PtSe6Ta2, neutral selenium monovacancy (V_Se) (site 1 of 3) in a sheet, 27-site supercell, all Δμ = 0 relative to the elemental phases by r2SCAN -> energy of formation 2.75 eV
As4SiSnZn2 [I-4] by HSE06 -> calculated widest DOS gap near the Fermi level E_F 1.400 eV, calculated electronic gap between occupied and empty levels 1.400 eV
NbRh3 [Pm-3m], (111) surface, 6.7 Å film by LDA (remark: doubtful: it includes the strain energy of another functional's geometry) -> γ_surf 2.84 J/m2
CoAgCu4 [P4mm] by PET-OMat-S (machine-learned potential) -> lowest optical-branch frequency at the BZ center (negative for an imaginary mode) 73.94 cm^-1
GeS4Sc5, thin film exposing the (110) face, slab thickness ca. 12 Å, Miller indices {210} referred to the underlying cubic lattice by HSE06 -> electron work function 2.45 eV
FeGeOS [P212121], (010) surface, 7.2 Å film by r2SCAN -> net magnetic moment μ 0.65 μ_B/atom
(110) CuMoTi2 surface [Fm-3m], 8.7-Å-thick slab by HSEsol -> average DOS within approximately ±0.2 eV of the Fermi level 0.692 states/eV per atom
(010) α-OsP4 surface, 9.3-Å-thick slab by MVS -> calculated minimum direct energy gap 0.773 eV; vs measured: bulk OsP4 (h, triclinic, P-1): band gap 0.6 eV (powder, 450 to 500 K, thermal gap, twice the resistivity activation energy, resistivity vs temperature)
Co11Fe [C2], manganese dopant on a cobalt site (Mn_Co) (site 4 of 4), 1 in every 33 substituted by r2SCAN -> lattice parameter a 7.415 angstrom, unit cell dimension b 4.275 angstrom, unit-cell edge length c 8.539 angstrom, average of the 12 shortest interatomic distances from the doping site 2.517 angstrom, per-atom volume change ΔV/V_0 0.897 %
Hf4Ti3N7 [R3m] by HSE06 -> average DOS within approximately ±0.4 eV of the Fermi level 0.300 states/eV per atom
WPt3 [P63/mmc] by PBEsol -> formation energy per atom -0.25 eV per atom
Au6In3Sb2 [P21/c] by PBEsol -> formation energy per atom -0.08 eV per atom
NbPt12Zn3 [P4/mmm] by r2SCAN -> lattice parameter a 3.921 angstrom, unit-cell edge length c 15.60 angstrom
GaHf6P2 [P-62m] by PBEsol -> volume per atom 18.0 Å3/atom
Ba2S4Si [P21/m] by MACE-MPA-0 (machine-learned potential) -> Hill shear modulus 14.78 GPa, Hill Young's modulus E_H 38.15 GPa, maximum phonon frequency at Γ (simulation cell) 507.6 cm^-1, polycrystalline Poisson's ratio ν (Hill average) 0.290, isotropic aggregate V_P 3.711 km s⁻¹, transverse wave speed c_T in a polycrystalline solid 2.017 km s⁻¹
Ga2AlP3 [C2], (100) surface, 5.8 Å film by HSE06@PBE -> E_vac − E_VBM 5.94 eV
Co2Ga2Sn [P-3m1], neutral gallium monovacancy (V_Ga), 30-site supercell, all Δμ = 0 relative to the elemental phases by HSE06 (remark: doubtful: it includes the strain energy of another functional's geometry) -> energy of formation -1.13 eV
γ-MnO2 [C2/m], (001) surface, 15.0 Å film by r2SCAN (remark: not the ground state) -> maximum local spin moment 2.684 μB
MgNiO3 [R-3] by PBEsol+DMFT -> largest long-lived d-shell local moment in the paramagnetic state 0.000 μB, maximum short-time (τ = 0) d-shell moment 1.180 μB
(11-20) MgNi2Si2Y surface [P-3m1], 4.0-Å-thick slab by LDA -> average DOS within approximately ±0.2 eV of the Fermi level 0.802 states/eV per atom
B2CrMg2MnY4 [I4/mmm] by LDA -> net magnetic moment μ 0.44 μ_B/atom
Sn7C [P-4m2] by PET-OMat-S (machine-learned potential) -> volume per atom 30.8 Å3/atom
rhombohedral AlBiO3, gold dopant on an aluminum site (Au_Al), 1 in every 8 substituted by r²SCAN+D3(BJ) -> calculated widest DOS gap near the Fermi level E_F 1.260 eV, calculated electronic gap between occupied and empty levels 1.190 eV
(11-20) CoH6LiNa2 surface [P-3m1], 10.0-Å-thick slab by HSE06 -> CBM depth below vacuum 2.20 eV
Hf3Se9TeTi2 [P3m1], neutral tellurium on the titanium site (Te_Ti) (next to 6 Se), 45 atoms/cell by r²SCAN+SOC -> average DOS within approximately ±0.4 eV of the Fermi level 0.213 states/eV per atom
CN4OZr6 [C2] by HISS -> average DOS within approximately ±0.4 eV of the Fermi level 0.221 states/eV per atom, alloy formation enthalpy from the C2/m parent compounds Zr6C5O and Zr6N5O -33.79 meV/atom
MoSi2 [Pnma], arsenic dopant on a silicon site (As_Si) (10-fold site), 1 in every 16 substituted by r2SCAN -> substitution energy E_sub 0.65 eV
(100) CuIrS2 surface [C2/m], 11.7-Å-thick slab by HSE06 -> calculated band gap E_g 1.59 eV
Pt9Sn2Bi [P4/mmm], neutral C interstitial, 24-atom cell by optPBE-vdW -> average DOS within approximately ±0.4 eV of the Fermi level 0.510 states/eV per atom
(100) Cl3HgTl surface [Pnma], 9.1-Å-thick slab by LDA (remark: doubtful: it includes the strain energy of another functional's geometry) -> γ_surf 0.29 J/m2
(10-10) MoPd3 surface [R-3m], 7.9-Å-thick slab by HSE06 -> calculated band gap E_g 0.00 eV
Br3CsMn [P63/mmc], neutral cesium monovacancy (V_Cs), 30 atoms/cell by DD-r²SCANH (remark: not the ground state) -> calculated widest DOS gap near the Fermi level E_F 4.419 eV, net spin magnetic moment per cell 29 μB, maximum local spin moment 4.557 μB